Calculated properties

With DFT-PBE, we obtain for Al2TaNbO8 in Immm a harmonic average of the effective mass of holes over crystal directions of 1.703 m_0.

With DFT (LDA), we obtain for Ni4SiGeO8 in F-43m (-4.5% equibiaxial strain in (001)) a maximum site-projected spin moment of 1.508 μ_B.

Calculations on Ca2TiPbO6 in P4/mmm with DFT-PBEsol yield a volume per atom of 13.0 Å³/atom.

Calculations on MgZn5O6 in P3m1 (+2% uniaxial strain parallel to [1-100]) with DFT-PBEsol yield a volume per atom of 11.9 Å³/atom.